Computed values

dissociation of adsorbed C2H5 into C2H4* and H* on Si-terminated CoSi2(111)
functional: r²SCAN+rVV10//rev-vdW-DF2
remark: the same calculation in rev-vdW-DF2 missed its lab check; the barrier may be too low, as DFT didn't follow the whole path
Ea from the adsorbed reactant: 1.19 eV

low-density amorphous InGaZnO4 (5.53 g/cm³), O atom (bonded to 3 Ga; 3.94 Å from the defect) at interstitial H (charge -1; as H on metal; nearest metals Zn at 1.8 Å, In at 1.9 Å, Ga at 2.6 Å, Zn at 2.7 Å and Ga at 3.4 Å)
functional: r²SCAN
remark: such values missed their lab check; a learned potential made the glass; usually not the lowest form at this charge
C_Q (e²qQ/h) of ¹⁷O: 4.90 MHz
asymmetry parameter η of the electric field gradient tensor: 0.23

alpha-Si3N4, Ta_Si, 6c site, 4 nitrogen neighbours, average distance 1.74 Å, chemical potentials fixed at the pure-element values
functional: r²SCAN with HSE06 band edges
remark: not checked against measurements
formation energy (EF = Eg/2): 2.27 eV
most stable charge state with the Fermi level at midgap: 1 e

w-AlN with 6.25% Ge and 2.08% compensating vacancies on the cation sublattice, zero external stress, random alloy modelled by one Al44Ge3N48 SQS
functional: DFT-LDA
remark: the same calculation in HSE06 missed its lab check
computed energy gap (counting any defect levels): 2.74 eV

HCOO adsorbed on W(110), lateral cell area: 1.14 nm²
functional: rev-vdW-DF2
work function at a coverage of 8.8 per nm²: 5.30 eV
adsorbate Bader charge, averaged over the adlayer, at 8.8 adsorbates/nm²: -0.62 e

P-substituted 4H-SiC (P63mc, 6.25% of Si atoms replaced, dopant density 3.0×10²¹ cm⁻³), charge-neutral periodic doping, quasicubic site bonded to 4 carbon atoms, cell fixed to the undoped r2SCAN lattice, dopant site symmetry 3m, no spin-orbit interaction
functional: HSE06 on r²SCAN geometries
remark: not checked against measurements; another form is close in energy, and other methods may prefer it
VBM shift upon doping, with host-core alignment: -0.078 eV
remaining spectral weight at the top of the valence band: 95 %
P character of the VBM: 1.0 %
doping-induced conduction band edge shift (aligned at the host cores): -0.179 eV
conduction-band-edge spectral weight after doping: 99 %
CBM weight on P: 8.3 %

Ir on Ti's site in amorphous TiSi, mean over sites
functional: r²SCAN
remark: not checked against measurements; a learned potential made the glass
substitution energy relative to bulk Ir and bulk Ti: -0.02 eV

Σ5 (110)/(7-10)[001] asymmetric tilt grain boundary in fcc Al
functional: LAK + Landauer transport
remark: the same calculation in r2SCAN missed its lab check
specific resistance: 0.459 fΩ m²
R̄ (incident from (110) grain): 36.7 %
R̄ (incident from (7-10) grain): 41.0 %
G/A (Landauer): 0.8465 ×10¹⁵ S/m²

amorphous Si44N62H26 (a model of SiN:H at 20 at.% H concentration), reaction Si-H + H2S → Si-SH + H2 of one molecule with one Si-H bond, one representative scissile bond of 1.48 Å, first coordination shells: 2 H and 2 N around the attacked Si, 1 Si around the leaving H
functional: r²SCAN on r²SCAN+rVV10 geometries
remark: barely checked against measurements; the glass is a bond-switching model; other bonds change too; probably about 0.2 eV too low, to judge by coupled cluster on molecules
ETS (vs. free gas + empty glass): 2.47 eV

clean (100) surface of TiN, reaction MoOCl4 → MoOCl3* + Cl* at a full inhibitor layer of acetylacetone (enol) (bound by Hacac → C5H7O2* + ½ H2; 3.4 per nm²), less one molecule per cell,, slab cell with a surface area of 1.78 nm²
functional: r²SCAN+rVV10
remark: not checked against measurements; from a constrained structure, not a true saddle; its electronic state is in doubt
ETS relative to the separated reactants: -3.37 eV
transition-state destabilization by the inhibitor (positive if raised), inhibited minus uninhibited surface at their respective best sites: 2.09 eV

Co(CO)4 on the Al/Co-terminated (110) surface of CoAl
functional: detailed balance with unit sticking on r²SCAN+rVV10//rev-vdW-DF2
remark: the same calculation in rev-vdW-DF2 missed its lab check on binding energies; some starts fell apart, so it may be short-lived; the slab's lower magnetic state isn't used
lg(k_des/s⁻¹) at T = 200 °C: -24.0
lg(k_des/s⁻¹) at T = 300 °C: -16.6
lg(k_des/s⁻¹) at T = 400 °C: -11.4

α-quartz SiO2 [P3221], N on O's site next to interstitial Cu, charge +2, spin 1, about C1 symmetry, nucleus: O with 2 Si at 1.59 to 1.63 Å, 2.61 Å from the atom with the most spin
functional: r²SCAN on HSE06 geometries
remark: in a test radical the isotropic part was over 25% off the all-electron value
¹⁷O isotropic hyperfine coupling constant: -8.49 MHz
A_dip(¹⁷O) (A∥ = A_iso + 2A_dip): -4.51 MHz

HfCl4 adsorbed on an amorphous Al2O3 surface carrying 7.2 F per nm², non-dissociative adsorption, θ = 0.90 nm⁻²
functional: RPBE-D3//r²SCAN+rVV10
remark: not checked against measurements; one small patch, and a learned potential made the glass; the surface is metastable, as it has a lower form; at best metastable, as a reacted form is lower in r2SCAN+rVV10
adsorption energy (negative if bound): -0.85 eV

near-surface H diffusion into the Sc-terminated ScSi(010) slab, axes c < a < b, 1.7 H atoms/nm², from its most stable site on the surface to that up to 2.15 Å deep, no tunneling
functional: BEEF-vdW + harmonic transition-state theory on rescaled rev-vdW-DF2 geometries and vibrations
remark: not checked against measurements
decimal logarithm of the rate constant k in reciprocal seconds at 200 °C: -3.0
decimal logarithm of the rate constant k in reciprocal seconds at 300 °C: -0.2
decimal logarithm of the rate constant k in reciprocal seconds at 400 °C: 1.7

layered hexagonal (held flat) Al0.67Sc0.33N with Zn on 6.25% of the cation sites and compensating vacancies on 2.08% of the N sites, stress-free, one quasi-random Al29Sc16Zn3N47 cell
functional: r²SCAN
remark: not checked against measurements
relative energy with respect to the wurtzite phase: 88.4 meV per formula unit

Re(0001) with a terrace F density of 1.0 per nm², etch step *ReF5 + *F → ReF6(g) (the Re is an adatom, and takes F from the terrace), A = 1.05 nm² per surface cell
functional: r²SCAN+rVV10
zero-point correction to the activation barrier: 0.01 eV

aqueous [Zn(H2PO4)(H2O)5]⁺, octahedral, singlet, ligand bound by 1 phosphoryl O, protonated at phosphoryl O ×2; ligand, in any protonation state: phosphate
functional: ωB97M-V/SMD//B3LYP-D4 with no outer waters
IAO charge on Zn: 1.57 e
partial charge of the coordinated H2PO4 group in the intrinsic atomic orbital basis: -0.80 e
average net charge per water ligand from IAO population analysis: 0.05 e
IAO charge on the most positive H: 0.438 e

BiI3-type VBr3
functional: r²SCAN+rVV10//rev-vdW-DF2
remark: not checked against measurements; open d shells are described poorly without a U
harmonic formation enthalpy at 298 K relative to solid V and gaseous Br2 at 1 bar: -1.388 eV/atom

wurtzite AlN with 41.7% Lu on the cation sublattice, zero external stress, random alloy modelled by one Al28Lu20N48 SQS
functional: DFT-LDA
remark: the same calculation in r2SCAN+rVV10 missed its lab check
kt²: 22.3 %

amorphous form of Ga2O3, O atom (bonded to 3 Ga; 3.52 Å from the defect) at an O vacancy (charge +2; the missing O was bonded to 3 Ga; nearest metals Ga at 2.1 Å, Ga at 2.4 Å, Ga at 3.0 Å, Ga at 3.2 Å and Ga at 3.5 Å)
functional: LAK on r²SCAN geometries
remark: such values missed their lab check; a learned potential made the glass; the structure isn't a minimum in HSE06; includes a lasting rearrangement of the glass
C_Q (e²qQ/h) of ¹⁷O: 5.61 MHz

wurtzite ZnO with 25% Cd on the cation sublattice, no applied stress, one SQS realization with cell contents Zn36Cd12O48, uniformly poled (one domain)
functional: GGA-PBEsol
remark: not checked against measurements; the gap is narrow, which makes responses unsure
second-order elastic constant C11: 180 GPa
second-order elastic constant C12: 116 GPa
second-order elastic constant C13: 105 GPa
second-order elastic constant C33: 182 GPa
second-order elastic constant C44: 30 GPa

oxidative addition Co(CO)3(g) + SiH2Cl2(g) → CoH(SiHCl2)(CO)3(g)
functional: r²SCAN-D4//ωB97X-D3(BJ)
remark: the same calculation in ωB97M-V missed its lab check on transition metals' reaction enthalpies; the bond is only partly broken in the product
ΔH of reaction at 298 K: -76.7 kJ/mol

interstitial H near the interface of amorphous HfO2 on amorphous InGaZn4O7, 4.7 Å into the amorphous HfO2 from interface 1, bonded to 1 O at charge +1, bonded to 3 Hf at charge -1
functional: TASK
remark: one site in one model; shallow levels aren't counted
stable charge q between the valence and conduction band edges of a-InGaZn4O7: 1 e

SiO2-covered Si3N4, N atom (bonded to 3 Si at 1.70 to 1.71 Å; 3.3 Å from the defect's centre; 5.6 Å into the amorphous Si3N4 from the interface) at a Si dangling bond (backed by three N) (charge -1; 6.9 Å into the amorphous Si3N4 from the interface) in a stack
functional: HSE06 ΔSCF
remark: atoms' shifts narrowly missed their lab check; one small model of the interface
N 1s core-electron binding energy shift (ΔCEBE), zeroed at the interior average of the amorphous Si3N4 film without the defect: -0.77 eV